Calculations on As_i in 4H-carborundum in #186 (4H polytype, neutral, 1 unpaired electron) with DFT (PBEsol) (remark: from a small supercell, whose images affect the defect strongly; rough, as a distortion around the defect is nearly unstable) yield an on-site force constant of As (softest direction) of 22.4 eV/Å², an on-site force constant of As (intermediate direction) of 23.8 eV/Å² and an on-site force constant of As (stiffest direction) of 24.5 eV/Å².